- Sc4SnC2Sb in P-6m2, neutral Sb vacancy, 32-atom cell, from the pure elements: rSCAN (remark: doubtful: it includes the strain energy of another functional's geometry) formation energy 1.6 eV
- intermetallic Pd₃Sn in I4/mmm, neutral Sn antisite on the Pd site (site 2 of 2), 32-atom cell, Pd-rich growth conditions: HSE06 (remark: doubtful: it includes the strain energy of another functional's geometry) formation energy 3.9 eV
- intermetallic Sr₂CaIr in Pnma, neutral vacancy on the Ir sublattice, vs. pure elements, 32 atoms/cell: OFR2 (remark: doubtful: it includes the strain energy of another functional's geometry) formation energy 0.9 eV
- CaB₂S₄ in Cc, neutral B antisite on the S site (site 2 of 4), vs. pure elements, 42 atoms/cell: HSE06 formation energy 3.3 eV
- ScZrSnC (scandium zirconium tin carbide) in P6̄m2, neutral Sc antisite on the Zr site, vs. pure elements, 32 atoms/cell: r²SCAN formation energy 0.2 eV
- Sr3Cu4As4 in P-3m1, neutral As vacancy (3-fold site), 33-atom cell, from the pure elements: HSE06 (remark: doubtful: it includes the strain energy of another functional's geometry) formation energy 3.4 eV
- In₆AsSb₅ in C2, neutral vacancy on the Sb sublattice (site 5 of 5), vs. pure elements, 36 atoms/cell: LDA (remark: doubtful: it includes the strain energy of another functional's geometry) formation energy 2.9 eV
- Fe₂Co₃Ge (iron cobalt germanide) in P3̄m1, neutral vacancy on the Ge sublattice, vs. pure elements, 36 atoms/cell: r2SCAN+rVV10 (remark: doubtful: it includes the strain energy of another functional's geometry) formation energy 2.8 eV
- Ca₂HfPt₇P₃ (calcium hafnium platinum phosphide) in I4̄m2, neutral P antisite on the Pt site (site 1 of 4), vs. pure elements, 26 atoms/cell: r2SCAN+D3(BJ)-ATM+SOC (remark: doubtful: it includes the strain energy of another functional's geometry) formation energy 2.2 eV
- Sr4Zn3Ge in Pmm2, neutral Zn vacancy (site 1 of 3), 32-atom cell, from the pure elements: r²SCAN formation energy 0.7 eV
- La₈RhGe₅ (lanthanum rhodium germanide) in I4̄, neutral N interstitial, vs. pure elements, 28 atoms/cell: MACE-MPA-0 (machine-learned potential) formation energy -1.6 eV
- Sn2HgS3 in I4/mmm, neutral Sn-on-S antisite (next to 4 Hg and 2 Sn), 30-atom cell, from the pure elements: vdW-DF-C09 (remark: doubtful: it includes the strain energy of another functional's geometry) formation energy 0.6 eV
- YWN₃ (yttrium tungsten nitride) in R3c, neutral Y antisite on the W site, vs. pure elements, 40 atoms/cell: mBEEF (remark: doubtful: it includes the strain energy of another functional's geometry) formation energy 2.8 eV
- Fe2Pd in Fd-3m, neutral Fe vacancy, 24-atom cell, Pd-rich: rMS-RPBEl (remark: doubtful: it includes the strain energy of another functional's geometry) formation energy 1.0 eV
- intermetallic TiCo₆Al₅ in Cmmm, neutral Al antisite on the Co site (next to 7 Al and 1 Ti), vs. pure elements, 36 atoms/cell: r²SCAN (remark: doubtful: the cells may be in different spin or electronic states, so their differences needn't come from the stated change) formation energy 0.7 eV
- Co₈NiB₂Si₄ in I4̄2m, neutral vacancy on the Co sublattice, vs. pure elements, 30 atoms/cell: r²SCAN formation energy 1.1 eV
- SrCaMgPAs in Cmc21, neutral As vacancy, 60-atom cell, from the pure elements: r²SCAN formation energy 4.6 eV
- Ge₅Si₇ in P4̄m2, neutral Ge self-interstitial, 48-atom cell, Ge-rich growth conditions: PET-MAD-S 1.6 (machine-learned potential) formation energy 4.0 eV
- intermetallic ZrNi₆Al in P4/mmm, neutral vacancy on the Zr sublattice, vs. pure elements, 32 atoms/cell: GGA-PBEsol formation energy 4.8 eV
- intermetallic Y₅Pd₂Ag in Fmmm, neutral vacancy on the Pd sublattice, vs. pure elements, 32 atoms/cell: HSE06 (remark: doubtful: it includes the strain energy of another functional's geometry) formation energy 2.8 eV
- intermetallic Zr₄FeGa in P4/mcc, neutral C interstitial, vs. pure elements, 24 atoms/cell: HSE06 (remark: doubtful: it includes the strain energy of another functional's geometry) formation energy 0.0 eV
- CaPt3B in Pm, neutral Ca vacancy, 30-atom cell, from the pure elements: HSE06 (remark: doubtful: it includes the strain energy of another functional's geometry) formation energy 3.3 eV
- LaInF₆ (lanthanum indium fluoride) in Fm3̄m, neutral La self-interstitial, vs. pure elements, 32 atoms/cell: r2SCAN+D3(BJ) formation energy 0.0 eV
- intermetallic Hf₅Sn₃ in P6₃/mcm, neutral Sn self-interstitial, 32-atom cell, Hf-rich growth conditions: LDA (remark: doubtful: it includes the strain energy of another functional's geometry) formation energy -0.1 eV
- intermetallic Mg₃Zn₈Ga in Cm, neutral vacancy on the Mg sublattice (next to 4 Mg and 12 Zn), vs. pure elements, 36 atoms/cell: HSE06 (remark: doubtful: it includes the strain energy of another functional's geometry) formation energy 0.8 eV
- Ga4AlAs3Sb2 in Cm, neutral As vacancy (next to 1 Al and 3 Ga), 30-atom cell, from the pure elements: OFR2 (remark: doubtful: it includes the strain energy of another functional's geometry) formation energy 3.5 eV
- Lu5Ge3C in P63/mcm, neutral C vacancy, 36-atom cell, from the pure elements: r2SCAN+SOC (remark: doubtful: it includes the strain energy of another functional's geometry) formation energy -0.4 eV
- TaVGe (tantalum vanadium germanide) in P4/nmm, neutral vacancy on the Ge sublattice, vs. pure elements, 24 atoms/cell: WC (remark: doubtful: it includes the strain energy of another functional's geometry) formation energy 3.4 eV
- intermetallic SrPd₃Au₂ in P6/mmm, neutral vacancy on the Au sublattice, vs. pure elements, 36 atoms/cell: r²SCAN formation energy 1.4 eV
- ZrIr₅P (zirconium iridium phosphide) in P4/mmm, neutral vacancy on the P sublattice, vs. pure elements, 28 atoms/cell: r²SCAN formation energy 5.1 eV
- Ga5Al2N5P2 in P1, neutral Al vacancy (4-fold site), 28-atom cell, from the pure elements: AM05 (remark: doubtful: it includes the strain energy of another functional's geometry) formation energy 4.2 eV
- Fe₄CoNi₃B₄ (iron cobalt nickel boride) in Amm2, neutral B antisite on the Fe site (next to 4 B, 1 Co, 3 Fe and 7 Ni), vs. pure elements, 36 atoms/cell: HSE06 (remark: doubtful: it includes the strain energy of another functional's geometry) formation energy 1.5 eV